| Compound | Space group | Case | Theory | Remark | Result |
|---|---|---|---|---|---|
| rhombohedral Ge3Bi2Te6 | R3m, rhombohedral | uniaxially strained by +1.5% along [11-20], zero transverse strain | r2SCAN+rVV10 | - | electronic density of states near the Fermi level (within about 0.4 eV) 0.223 states/eV per atom; E(ε) − E(0) 1.456 meV/atom; σ (uniaxial, tension positive) 1.025 GPa |
| PdCu15 | P-6m2 | - | r2SCAN meta-GGA | - | electronic density of states near the Fermi level (within about 0.4 eV) 0.335 states/eV per atom |
| tetragonal Ca2LuNi7P3 | I-4m2, tetragonal | in the unit cell of Ca2LuPt7P3 | r2SCAN meta-GGA | - | electronic density of states near the Fermi level (within about 0.4 eV) 0.638 states/eV per atom |
| trigonal ordered NbS0.5Se0.5Te | P3m1, trigonal | P3m1-type order, 8% pairs of dissimilar atoms | HSE06+D3(BJ) | - | electronic density of states near the Fermi level (within about 0.4 eV) 0.564 states/eV per atom |
| Mn3PO7 | R3m | - | DFT (PBEsol) | - | electronic density of states near the Fermi level (within about 0.4 eV) 0.348 states/eV per atom; degree of spin polarisation around EF 89.95 %; maximum site-projected spin moment 3.645 Bohr magnetons |
| cubic ordered PdSi1.5Ge0.5 | Pn-3m, cubic | - | r2SCAN meta-GGA | - | electronic density of states near the Fermi level (within about 0.4 eV) 0.283 states/eV per atom |
| La10Ag8ZnAu | I4/mmm | - | r2SCAN meta-GGA | - | electronic density of states near the Fermi level (within about 0.4 eV) 0.968 states/eV per atom |
| Ga2B5N6P | R3m | -1% biaxial strain in the (0001) plane | r2SCAN meta-GGA | - | electronic density of states near the Fermi level (within about 0.4 eV) 0.040 states/eV per atom; E(ε) − E(0) 3.157 meV/atom; half-trace of the in-plane stress tensor (compression negative) -5.764 GPa |
| rhombohedral B7N5P2 | R3m, rhombohedral | - | DFT (PBEsol) | - | electronic density of states near the Fermi level (within about 0.4 eV) 0.071 states/eV per atom |
| VMo3S7Se | Cm | -2% uniaxial strain along [001] | HSE06+D3(BJ) | - | electronic density of states near the Fermi level (within about 0.4 eV) 0.196 states/eV per atom; E(ε) − E(0) 5.108 meV/atom; σ (uniaxial, tension positive) -4.923 GPa |
| tetragonal ZrFeCoSi | P4222, tetragonal | - | DFT (PBEsol) | - | electronic density of states near the Fermi level (within about 0.4 eV) 0.818 states/eV per atom |
| orthorhombic PdCrO4 | Cmmm, orthorhombic | spin-parallel state | DFT-LDA | - | electronic density of states near the Fermi level (within about 0.4 eV) 0.468 states/eV per atom; degree of spin polarisation around EF 23.74 %; maximum site-projected spin moment 1.126 Bohr magnetons |
| rhombohedral Au5InF8 | R-3m, rhombohedral | - | MN15-L | - | electronic density of states near the Fermi level (within about 0.4 eV) 0.650 states/eV per atom |
| SrMoFeP2 | I-4m2 | spins parallel | DFT-LDA | - | electronic density of states near the Fermi level (within about 0.4 eV) 0.794 states/eV per atom; degree of spin polarisation around EF -20.75 %; maximum site-projected spin moment 1.330 Bohr magnetons |
| trigonal HfSn2WSe8 | P3m1, trigonal | - | mBEEF | - | electronic density of states near the Fermi level (within about 0.4 eV) 0.201 states/eV per atom |
| trigonal Mo2CrRuN4 | P-3m1, trigonal | P-3m1-type order, 18% pairs of dissimilar atoms | r2SCAN meta-GGA | - | electronic density of states near the Fermi level (within about 0.4 eV) 0.676 states/eV per atom |
| tetragonal La2IrO5 | I4/m, tetragonal | under an applied pressure of 5 GPa | SOGGA | - | electronic density of states near the Fermi level (within about 0.4 eV) 0.568 states/eV per atom |
| orthorhombic Y3Ni4As4 | Immm, orthorhombic | - | r2SCAN+rVV10 | - | electronic density of states near the Fermi level (within about 0.4 eV) 0.496 states/eV per atom |
| Co3Ni3Ge2Si4 | Pm | +2.25% shear strain between [100] and [010] | BEEF-vdW | - | electronic density of states near the Fermi level (within about 0.4 eV) 0.524 states/eV per atom |
| rhombohedral Fe6C3N2 | R-3m, rhombohedral | under an applied pressure of 6 GPa | OFR2 | - | electronic density of states near the Fermi level (within about 0.4 eV) 0.735 states/eV per atom |
| monoclinic ordered Cu2Al0.5In0.5S3 | Cm, monoclinic | +1% axial strain in the [001] direction | DFT-LDA | - | electronic density of states near the Fermi level (within about 0.4 eV) 0.509 states/eV per atom |
| rhombohedral Ni5CuSb2 | R-3m, rhombohedral | R-3m-type order, 50% pairs of dissimilar atoms | DFT (PBEsol) | - | electronic density of states near the Fermi level (within about 0.4 eV) 0.836 states/eV per atom; energy per atom referenced to the R-3m-ordered phase with 100% unlike pairs 110.8 meV/atom |
| trigonal SrOsFeO6 | P-31m, trigonal | - | r2SCAN meta-GGA | not the ground state | electronic density of states near the Fermi level (within about 0.4 eV) 0.417 states/eV per atom; degree of spin polarisation around EF -28.68 %; maximum site-projected spin moment 2.396 Bohr magnetons |
| trigonal Zr3IrCo2 | P-3m1, trigonal | in the unit cell of Ti3IrCo2 | r2SCAN meta-GGA | - | electronic density of states near the Fermi level (within about 0.4 eV) 0.550 states/eV per atom; degree of spin polarisation around EF 31.27 %; maximum site-projected spin moment 1.317 Bohr magnetons |
| cubic IrO2 | Pa-3, cubic | under an applied pressure of 5 GPa | vdW-DF-cx | - | electronic density of states near the Fermi level (within about 0.4 eV) 0.611 states/eV per atom |
| TaGeNi12Ga2 | I4/mmm | -4.5% biaxial strain in the (001) plane | DFT-LDA | - | electronic density of states near the Fermi level (within about 0.4 eV) 0.748 states/eV per atom |
| C10H4P2S2 | P21/c | - | rVV10 | doubtful: the k-mesh, or the interpolation on it, may be too coarse | electronic density of states near the Fermi level (within about 0.4 eV) 0.121 states/eV per atom |
| orthorhombic MgSc5Ni3Au3 | Imm2, orthorhombic | in the unit cell of MgSc5Cu3Ni3 | DFT (PBEsol) | - | electronic density of states near the Fermi level (within about 0.4 eV) 0.615 states/eV per atom |
| monoclinic Y5ScNi2Zn4 | C2/m, monoclinic | - | HSE06 hybrid DFT | - | electronic density of states near the Fermi level (within about 0.4 eV) 0.525 states/eV per atom |
| monoclinic BaCuMnTe3 | P21/m, monoclinic | - | DFT (PBEsol) | - | electronic density of states near the Fermi level (within about 0.4 eV) 0.456 states/eV per atom; degree of spin polarisation around EF 63.37 %; maximum site-projected spin moment 3.734 Bohr magnetons |
| triclinic Fe4Co6NiPd5 | P-1, triclinic | - | r2SCAN meta-GGA | - | electronic density of states near the Fermi level (within about 0.4 eV) 0.867 states/eV per atom; degree of spin polarisation around EF -71.26 %; maximum site-projected spin moment 2.960 Bohr magnetons |
| orthorhombic TaGe2 | Fddd, orthorhombic | - | DFT (PBEsol) | - | electronic density of states near the Fermi level (within about 0.4 eV) 0.438 states/eV per atom |